| crystal | case | method | remark | largest angle subtended at Sn by H and N [°] |
|---|---|---|---|---|
| gaseous SnH3(NCO)⁻ | doublet, anion of: trihydrido(isocyanato)tin | ωB97X-D3(BJ) | - | 163 |
| gaseous SnH3(NMe2)⁻ | doublet, anion of: (dimethylamido)trihydridotin | ωB97X-D3(BJ) | the ion is at best metastable | 169 |